Task: estimate the DFT-HSE06 result for Cu replacing Si (CuSi) in 4H-silicon carbide (4H polytype, charge -2, spin 1/2, on the hexagonal site of Si, about Cs symmetry, nucleus: Si with 4 C at 1.81 to 1.91 Å, 3.06 Å from the atom with the most spin, mean of 2 alike).
Answer: Voronoi spin population of the atom 0.004 electrons, s-orbital spin population in the atom's PAW sphere 0.001 electrons, site-projected net spin of p character (PAW sphere) 0.002 electrons and d-orbital spin population in the atom's PAW sphere 0.001 electrons

Q: What does r²SCAN+rVV10//rev-vdW-DF2 give for the elementary step SiH<sub>2</sub>F<sub>2</sub>* → SiH<sub>2</sub>F* + F* over the silicon-terminated (021) facet of C49-phase TiSi<sub>2</sub> (axis convention a < c < b) (remark: not checked against measurements)?
A: The surface reaction energy ΔE, each adsorbate in its own cell is -0.74 eV.

Task: estimate the DD-r²SCAN + one-dimensional multiphonon theory with HSE06 coupling result for an oxygen divacancy (VO–VO) in beta-gallium oxide (on the O site with 3 Ga neighbours at a mean 1.91 Å and the O site with 3 Ga neighbours at a mean 1.87 Å, net spin 1 μB at charge +3 and 0 μB at charge +2, in a metastable form at charge +3) (remark: one charge is never the lowest (negative U); the pair isn't bound at some charges; other routes probably dominate; such values missed their lab check badly, and real capture can be far faster).
Answer: electron capture cross section by direct multiphonon emission at room temperature for the defect in charge state +3 3e-22 cm²

Q: What does transition-state theory on rev-vdW-DF2//r²SCAN+rVV10 give for the etch step *Ga + *OH + HF(g) → *Ga-F + H2O(g) (HF turning OH into H2O) on GaN(10-10) surface with one OH on every surface Ga atom and one H on every surface N atom (0.99 nm² cell) (remark: not checked against measurements; the products lie above the transition state)?
A: The log₁₀[r(1 Torr, 600 °C)/s⁻¹] for reaction from the gas phase (r per free site) is 4.9, the log10 of the rate constant in s⁻¹ for passage from the adsorbed state through the TS at 25 °C is 8.7, the log10 of the rate constant in s⁻¹ for passage from the adsorbed state through the TS at 250 °C is 10.2 and the log10 of the rate constant in s⁻¹ for passage from the adsorbed state through the TS at 600 °C is 11.0.

Q: What does r²SCAN+rVV10 give for HfCl<sub>4</sub> adsorbate on the clean (111) surface of gold (coverage 0.86 per nm², intact) (remark: this method missed its lab check; the real surface's reconstruction is left out)?
A: The E<sub>ads</sub> (negative for stable adsorption) is -0.73 eV.

Task: estimate the ωB97X-D3(BJ) result for RhCl(CO)<sub>2</sub> + HN(CH<sub>3</sub>)<sub>2</sub> → Rh(N(CH<sub>3</sub>)<sub>2</sub>)(CO)<sub>2</sub> + HCl (protonolysis, gas phase).
Answer: internuclear separation of the reacting Rh–Cl bond in the first reactant 2.24 Å, Rh–Cl Mayer bond order in the first reactant (reacting bond) 0.84, Rh partial charge in the first reactant (Hirshfeld scheme) 0.27 e, bond distance d(H–N) (reactant 2, reacting bond) 1.01 Å and Mayer bond order in reactant 2 of the H–N bond involved in the reaction 0.98

Q: What does r²SCAN+rVV10 on rev-vdW-DF2 geometries give for an ordered monolayer of the amine C8H19N (R-NH2 → RNH2*, R = octyl) on bare Mo(110) surface (4.77 molecules per nm², 1 per cell) (remark: this kind of calculation missed its lab check; such changes were mostly too negative)?
A: The coating-induced work function change is -2.86 eV.

Task: estimate the r²SCAN+rVV10 result for wurtzite Al<sub>0.67</sub>Sc<sub>0.33</sub>N containing 8.33 at.% lutetium relative to total cations (stress-free, one quasi-random Al28Sc16Lu4N48 cell, single domain).
Answer: frozen-ion piezoelectric stress coefficient e33 -0.49 C/m2, ionic contribution to the piezoelectric coefficient e33 3.14 C/m2 and C33 at fixed internal atomic coordinates 347 GPa

Q: What does transition-state theory on optB88-vdW//r²SCAN+rVV10 give for the reaction O-[C3H9Si]* + Ta(NMe2)5 → O-Ta(NMe2)4* + [C3H9Si]NMe2 (Ta(NMe2)5 = pentakis(dimethylamido)tantalum) at a full inhibitor layer of (dimethylamino)trimethylsilane (bound by SiMe3(NMe2) + H* → SiC3H9* + C2H7N; 2.8 per nm²), less one molecule per cell, on amorphous SiO2 with 4.1 OH per nm² (1.45 nm² cell, gas at 10 Pa) (remark: not checked against measurements; a higher saddle may lie on the way; one patch of a glass that a learned potential made; the slab has a lower form; with estimated vibrations)?
A: The base-10 logarithm of the unimolecular rate constant from the adsorbed state in s⁻¹ at 250 °C is -17.7.

Task: estimate the r²SCAN+rVV10 result for one manganese atom on an unsupported 1H-phase WSe<sub>2</sub> monolayer with one selenium vacancy on the upper side (where it lands from above).
Answer: Bader effective charge of Mn, positive for electron loss 0.55 e, Hirshfeld-partitioned spin magnetization on Mn 3.89 μB, total spin moment of the cell 3 μB and shortest Mn–W interatomic distance 2.63 Å

Task: estimate the DFT-PBEsol result for Al–vacancy pair on the Y sublattice in YAl<sub>2</sub> (Fd-3m) (remark: the same calculation in r2SCAN missed its lab check on diffusion in compounds).
Answer: migration energy barrier 1.36 eV and diffusion activation energy Q, E<sub>f</sub> + E<sub>m</sub>, stoichiometric composition at 300 °C 5.07 eV

Task: estimate the r²SCAN+rVV10 result for Pca2₁ Hf<sub>0.5</sub>Zr<sub>0.5</sub>O<sub>2</sub> with 3.12% Sr on cation sites, compensated by vacancies on 1.56% of O sites ((001) film at +2% biaxial strain, one quasi-random Zr16Hf15SrO63 cell).
Answer: effective coordination number (ECN) of Sr 6.4, average bond length of Sr 2.462 Å, effective coordination number (ECN) of Hf 6.5, average bond length of Hf 2.139 Å, effective coordination number (ECN) of Zr 6.5 and average bond length of Zr 2.154 Å

Q: What does LC-ωPBE-D3(BJ)/SMD//B3LYP-D4 give for HCl-induced Ta–N bond rupture in the oxidized tantalum nitride surface model TaO(OH)<sub>2</sub>-NHTaO(OH)<sub>2</sub> under aqueous conditions (3 further explicit waters, etchant at 1 mol/L, its parts already together) (remark: this method missed its lab check; includes the metal's uptake of water; the metal may hold too few waters; forms with a further bridge, which can be much lower, were left out)?
A: The ΔG<sub>RC</sub> relative to isolated reactants (T = 25 °C) is -128.9 kJ mol⁻¹ and the product-complex free energy at 25 °C, referenced to the free reactants is -193.7 kJ mol⁻¹.

Q: What does ωB97M-V//ωB97X-D3(BJ) give for the gas-phase dissociation PPhCl2⁻ → PPhCl⁻ + Cl (remark: not checked against measurements)?
A: The ΔE of dissociation at 0 K is 2.74 eV.

Q: What does ωB97M-V//r²SCAN+rVV10 give for the reaction PH3(g) + CH3* → PH2* + CH4(g) (exchange with a surface group; the molecule's H atom bonds to the surface group's C atom, and the rest of the molecule stays on the surface) at a surface Ga atom on otherwise clean GaP(001)-2×4 with mixed dimers (a neighbouring P bears H, 2.36 nm² cell) (remark: not checked against measurements)?
A: The activation barrier relative to the adsorbed state is 2.19 eV, the TS energy vs. separated reactants is 1.59 eV and the activation energy of the reverse reaction starting from the adsorbed products is 2.53 eV.

Q: What does r²SCAN+rVV10 give for one N2 molecule on free-standing monolayer 1H-MoS2 with one S vacancy in the upper face (remark: r2SCAN+rVV10 missed its lab check on the few such cases measured; one such state, which may not be the lowest)?
A: The energy relative to the free gas (chemisorbed) is 0.167 eV.

Task: estimate the a collision-limit estimate on PBE0-D3(BJ) result for the gas-phase reaction BiH2(OH) → BiH2 + OH (remark: not checked against measurements).
Answer: log10 of an upper bound on the high-pressure rate constant in s⁻¹ at 200 °C -12.7, log10 of an upper bound on the high-pressure rate constant in s⁻¹ at 300 °C -7.5 and log10 of an upper bound on the high-pressure rate constant in s⁻¹ at 400 °C -3.8

Q: What does RPBE//rev-vdW-DF2 give for the reaction Ir(MeCp)(cod)(g) + 9/4 CH3OH(g) → Ir(s) + 7 C2H4(g) + 9/4 CO(g) (cod: 1,5-cyclooctadiene) (remark: this method missed its lab check, putting depositions too far uphill)?
A: The reaction energy from total electronic energies is 3.35 eV, the reaction free energy at 200 °C with each gas at 1 bar is -2.19 eV, the reaction free energy at 300 °C with each gas at 1 bar is -3.22 eV and the reaction free energy at 400 °C with each gas at 1 bar is -4.23 eV.

Q: What does r²SCAN+rVV10 give for a tetragonal P4mm KNbO<sub>3</sub>(001) ferroelectric capacitor with Au(001) electrodes under short-circuit boundary conditions (17 cation planes thick, ending in NbO2, fcc Au strained to fit the film, abrupt single-domain model, planes counted from the interface that the polarization points away from) (remark: not checked against measurements)?
A: The average Bader charge of the cations in cation plane 1 is 2.77 e, the average Bader charge of the cations in cation plane 2 is 0.83 e, the average Bader charge of the cations in cation plane 3 is 2.86 e, the average Bader charge of the cations in cation plane 4 is 0.83 e, the average Bader charge of the cations in cation plane 5 is 2.86 e and the average Bader charge of the cations in cation plane 6 is 0.83 e.

Task: estimate the ωB97M-V//ωB97X-D3(BJ) result for the gas-phase dissociation Mo(NtBu) → Mo + NtBu (remark: not checked against measurements; unsure, as CCSD(T) disagrees; a ground state's spin is unsure).
Answer: energy required to break the bond at T = 0 K 3.33 eV

Q: What does ωB97M-V//ωB97X-D3(BJ) give for gaseous ReH3 (name: rhenium trihydride) (remark: a ground state's spin is unsure)?
A: The H 1s AO contribution to the ionized MO (vertical ionization) is 48 %, the Re 5d AO contribution to the ionized MO (vertical ionization) is 38 %, the Re 6s AO contribution to the ionized MO (vertical ionization) is 10 % and the rms radius of the orbital vacated by ionization without geometry relaxation is 1.7 Å.

Q: What does LC-ωPBE-D3(BJ)/SMD//B3LYP-D4 give for hydrolysis of the Ge–Ge bond in the SiGe cluster model GeH(SiH<sub>3</sub>)<sub>2</sub>-GeH<sub>3</sub> in aqueous solution (3 further explicit waters, in pure water, direct path with no adduct) (remark: this method missed its lab check; in ωB97M-V/SMD it lies below a neighboring minimum, so is no barrier from that side)?
A: The ΔG(separated reactants → TS2) at 25 °C (H transfer) is 168.5 kJ mol⁻¹.

Task: estimate the RPBE on r²SCAN geometries result for vacancy-mediated migration of Li in CuAl<sub>2</sub> (copper dialuminide) (I4/mcm) (on Al's site, paired with a vacancy of Al) (remark: the same calculation in r2SCAN missed its lab check; an upper bound).
Answer: E<sub>a</sub> for diffusion at constant c<sub>v</sub> 0.45 eV

Task: estimate the DFT-PBEsol result for interstitial B in a stack of monoclinic HfO<sub>2</sub>(001) sandwiched between Ti<sub>3</sub>AlC(001) electrodes (in the electrode's outer plane at interface 1, 7.5×10¹³ per cm²) (remark: one site in one model).
Answer: Bader partial charge of B -2.40 e